DFT results

## ZrS2 [P63mc]
HSE06+D3(BJ) results
theoretical energy gap: 1.50 eV
experimental value: ZrS2 (phase not stated): band gap 1.68 eV (single crystal, 298 K, indirect, E perpendicular to c, optical transmission)

## V2Mn4GeSi [P4/mmm], P4/mmm order with 33% unlike pairs
r²SCAN+rVV10 results
theoretical energy gap: 0.00 eV

## rhombohedral Ga2 Ru3 Ta3 [R3m]
GGA-PBEsol results
theoretical energy gap: 0.00 eV

## monoclinic Ag1 Hg1 Li1 S3 Sn1 Te1 [Cm]
r²SCAN results
theoretical energy gap: 0.35 eV